At the hybrid DFT (HSE06) level, Al on Si's site next to Pt on Si's site in diamond cubic Si [Fd-3m] (net spin 0 μB at charge +1 and 1 μB at charge 0) (remark: such barriers missed their lab check, and real ones can be far lower) shows an Eb (Marcus), electron capture, q = +1 of 0.77 eV, a classical h⁺ capture barrier (CCD curve crossing, q_initial = 0) of 0.12 eV and a hole capture barrier from Marcus theory (initial charge state 0) of 0.07 eV.